Computed values

[PET-OMAD-S (machine-learned potential)] IrRhZnAl in F-43m: lowest optical phonon at the zone centre (negative if imaginary) = 171.6 cm⁻¹
[r²SCAN] half-Heusler GdNiSb: largest spin moment on one atom = 6.830 μB
[PBEsol] Ba2Pt2Al(10-10) surface in R-3m, No. 166, 3.8 Å film (remark: doubtful: the cells may differ in a second way, such as a distortion that only some of them made, so their differences needn't come from the stated change): density of states within about 0.2 eV of the Fermi level = 0.573 states/eV per atom
[PBEsol] Ba9In4N in P-1, No. 2, bismuth-for-indium substitution, 1 in 8: density of states within about 0.4 eV of the Fermi level = 0.922 states/eV per atom